DFT results

When RuCl4 on Ru(0001) with 7.9 preadsorbed CO per nm² (slab area 1.02 × 10⁻¹⁴ cm² per cell) is calculated with rev-vdW-DF2 (remark: this method missed its lab check on clean surfaces; it may split as it lands), the change in adsorption energy from the clean surface (positive if weaker) is 1.92 eV.
When Rh(CH2CHCHCH2)Cp adsorbed on Rh(211) precovered with 7.9 NH per nm² (slab area 1.78 × 10⁻¹⁴ cm² per cell) is calculated with RPBE//rev-vdW-DF2 (remark: the same calculation in rev-vdW-DF2 missed its lab check on clean surfaces; it binds differently on the clean surface), the change in adsorption energy from the clean surface (positive if weaker) is 1.56 eV.
We ran rev-vdW-DF2 on SiH3CH3 adsorbed on Ru/Si-terminated CsCl-type RuSi(110) precovered with 13.4 O per nm² (0.97 nm² cell) (remark: this method missed its lab check on clean surfaces; the surface itself rearranges; the layer rearranges into a lower form than its reference; it may split as it lands; may include a further rebuilding of the surface; it binds differently on the clean surface) and found that its change in adsorption energy from the clean surface (positive if weaker) is 1.36 eV.
When CH3 adsorbed on Al-terminated θ-CuAl2(001) precovered with 1.1 iPr-amd per nm² (1.83 nm² cell, iPr-amd: N,N'-diisopropylacetamidinate) is calculated with RPBE//rev-vdW-DF2 (remark: the same calculation in rev-vdW-DF2 missed its lab check on clean surfaces; the clean surface's cell may differ in width), the change in adsorption energy from the clean surface (positive if weaker) is 0.00 eV.
We ran r2SCAN+rVV10//rev-vdW-DF2 on MoCp2Cl2 adsorbed on Mo(110) precovered with 6.8 Cl per nm² (slab area 1.75 × 10⁻¹⁴ cm² per cell) (remark: the same calculation in rev-vdW-DF2 missed its lab check on clean surfaces; an adsorbed state may be short-lived; it may split as it lands; it binds differently on the clean surface) and found that its change in adsorption energy from the clean surface (positive if weaker) is 1.91 eV.
When SiH3SiHSiH3 adsorbed on Ni-terminated δ-Ni2Si(100) (axes b < a < c) precovered with 13.4 Si per nm² (slab area 1.05 × 10⁻¹⁴ cm² per cell) is calculated with r2SCAN+rVV10//rev-vdW-DF2 (remark: the same calculation in rev-vdW-DF2 missed its lab check on clean surfaces; the surface itself rearranges; a bond is so stretched that an adsorbate may be little more than its pieces; an adsorbed state may be short-lived; the clean surface was searched harder than the layer), the change in adsorption energy from the clean surface (positive if weaker) is 2.99 eV.
We ran rev-vdW-DF2 on SiHCl2 adsorbed on Si-terminated tetragonal WSi2(112) precovered with 4.8 CH3 per nm² (1.24 nm² cell) (remark: this method missed its lab check on clean surfaces; the surface itself rearranges; the layer rearranges into a higher form than its reference, and a lower one may exist; an adsorbed state may be short-lived) and found that its change in adsorption energy from the clean surface (positive if weaker) is 0.85 eV.
When SiI3OCH3 on NbSi2(10-12) with Si termination and an O precoverage of 11.7 per nm² (slab area 1.53 × 10⁻¹⁴ cm² per cell) is calculated with r2SCAN+rVV10//rev-vdW-DF2 (remark: the same calculation in rev-vdW-DF2 missed its lab check on clean surfaces; the surface itself rearranges; the layer has a lower arrangement that the search missed; may include a further rebuilding of the surface; it binds differently on the clean surface), the change in adsorption energy from the clean surface (positive if weaker) is -0.04 eV.
We ran optB88-vdW//rev-vdW-DF2 on MoBr4 on Si-terminated tetragonal MoSi2(112) with 6.5 preadsorbed Br atoms per nm² (slab area 1.24 × 10⁻¹⁴ cm² per cell) (remark: the same calculation in rev-vdW-DF2 missed its lab check on clean surfaces; the surface itself rearranges; it may split as it lands; the layer has a lower arrangement that the search missed; it binds differently on the clean surface) and found that its change in adsorption energy from the clean surface (positive if weaker) is 2.30 eV.
We ran rev-vdW-DF2 on Si2H6 on Mo3Si(110) with Si termination and an Br precoverage of 7.4 per nm² (slab area 1.35 × 10⁻¹⁴ cm² per cell) (remark: this method missed its lab check on clean surfaces; an adsorbate has partly split; it binds differently on the clean surface) and found that its change in adsorption energy from the clean surface (positive if weaker) is 1.41 eV.
When HCO adsorbed on Ir(211) precovered with 1.6 hfac per nm² (1.82 nm² cell, hfac: hexafluoroacetylacetonate) is calculated with RPBE//rev-vdW-DF2 (remark: the same calculation in rev-vdW-DF2 missed its lab check on clean surfaces; the clean surface's cell may differ in width), the change in adsorption energy from the clean surface (positive if weaker) is 0.04 eV.
We ran optB88-vdW//rev-vdW-DF2 on AlH(CH3) on Al/Ni-terminated NiAl(110) with preadsorbed Cp (2.4 nm⁻²) (slab area 1.64 × 10⁻¹⁴ cm² per cell) (remark: the same calculation in rev-vdW-DF2 missed its lab check on clean surfaces; the search may have missed a lower arrangement of the layer; the clean surface's cell may differ in width) and found that its change in adsorption energy from the clean surface (positive if weaker) is -0.02 eV.
When Si2H6 on Si-terminated TaSi2(10-12) with 7.9 preadsorbed CH3O per nm² (slab area 1.53 × 10⁻¹⁴ cm² per cell) is calculated with RPBE//rev-vdW-DF2 (remark: the same calculation in rev-vdW-DF2 missed its lab check on clean surfaces; the surface itself rearranges; the layer rearranges into a lower form than its reference; an adsorbed state may be short-lived; it may split as it lands; an adsorbate has partly split; the layer has a lower arrangement that the search missed; the search may have missed a lower arrangement of the layer; may include a further rebuilding of the surface; it binds differently on the clean surface), the change in adsorption energy from the clean surface (positive if weaker) is 0.62 eV.
When SiH3SiH2SiH2 adsorbate on the Co/Si-terminated CoSi(100) surface carrying 1.9 C2H5C5H4 per nm² (slab area 1.56 × 10⁻¹⁴ cm² per cell) is calculated with RPBE//rev-vdW-DF2 (remark: the same calculation in rev-vdW-DF2 missed its lab check on clean surfaces; an adsorbate has partly split; an adsorbed state may be short-lived; the clean surface was searched harder than the layer; the clean surface's cell may differ in width), the change in adsorption energy from the clean surface (positive if weaker) is 0.55 eV.
We ran r2SCAN+rVV10//rev-vdW-DF2 on SiH3Cl on CoSi2(111) with Si termination and an Co precoverage of 5.4 per nm² (slab area 1.12 × 10⁻¹⁴ cm² per cell) (remark: the same calculation in rev-vdW-DF2 missed its lab check on clean surfaces; may include the slab's own magnetism; an adsorbed state may be short-lived; it may split as it lands; it binds differently on the clean surface) and found that its change in adsorption energy from the clean surface (positive if weaker) is -2.12 eV.
We ran r2SCAN+rVV10//rev-vdW-DF2 on Sc(Me-amd)3 adsorbed on Al/Sc-terminated Al3Sc(111) precovered with 6.9 H per nm² (2.03 nm² cell, Me-amd: N,N'-dimethylacetamidinate) (remark: the same calculation in rev-vdW-DF2 missed its lab check on clean surfaces; the search may have missed a lower arrangement of the layer; it binds differently on the clean surface) and found that its change in adsorption energy from the clean surface (positive if weaker) is 0.73 eV.